DFT results

SevenNet-0 (machine-learned potential) run on IrRhCuSi (iridium rhodium copper silicide) (F-43m), Pd_{Cu} center, 1 out of 8 finished: substitution energy = 0.6 eV
PBEsol run on Hf-Rh-Zn compound Hf5Rh4Zn (P4/mmm), Zr_{Hf} center (site 1 of 3), 1 out of 20 finished: substitution energy = 0.2 eV
PBEsol run on SrSeO3 (Pnma), Fe_{Se} center, 1 out of 8 finished: substitution energy = 0.9 eV
MS1 run on HfTa4C5 (hafnium tantalum carbide) (I4/m), B_{C} center (next to 2 Hf and 4 Ta), 1 out of 15 (remark: doubtful: it includes the strain energy of another functional's geometry) finished: substitution energy = 0.3 eV
r²SCAN+rVV10 run on Zr-Ir-Ni-Zn compound Zr3IrNi2Zn3 (P-62m), Mn_{Ni} center, 1 out of 6 finished: substitution energy = 1.6 eV
r²SCAN run on Cu2GeS2Te (Imm2), As_{S} center, 1 out of 10 finished: substitution energy = 1.2 eV
r²SCAN+rVV10 run on MoWGeSi3 (P4/mmm), Ta_{W} center (next to 2 Ge and 8 Si), 1 out of 8 finished: substitution energy = -0.4 eV
r²SCAN+rVV10 run on Ti3Al2 (R-3m), V substituting for Ti (next to 6 Al and 8 Ti), 1 in 21 (remark: doubtful: the run may have ended in a false, metastable or unconverged electronic or spin state) finished: substitution energy = 0.7 eV